Calculated properties

atomic C on the Si-terminated C49-TiSi2(021) surface, axes a < c < b, 1.2 C atoms/nm², most stable site by rev-vdW-DF2 (remark: the real surface would probably be partly covered by its own adatoms) -> vibrational frequency of C in the fixed host (lowest of three modes) 316 cm⁻¹, vibrational frequency of C in the fixed host (middle of three modes) 360 cm⁻¹, vibrational frequency of C in the fixed host (highest of three modes) 917 cm⁻¹
excess carbon atom in a-Ti42C17N41, in one cell, at the most stable site, with nearby atoms C 1.32, Ti 2.12, Ti 2.13, Ti 2.14, Ti 2.29 Å away by r2SCAN (remark: a most stable site has a host atom moved to another place, and a lower one may have been missed; a learned potential made the glass) -> vibrational frequency of C in the fixed host (lowest of three modes) 390 cm⁻¹, vibrational frequency of C in the fixed host (middle of three modes) 593 cm⁻¹, vibrational frequency of C in the fixed host (highest of three modes) 1132 cm⁻¹